DFT results

CCSD(T)//ωB97X-D3(BJ) gives the gas-phase ion-pair formation e⁻ + AlH(iPr) → Al(iPr)⁺ + H⁻ + e⁻ (remark: not checked against measurements) a reaction threshold energy from thermochemistry at 0 K of 8.57 eV.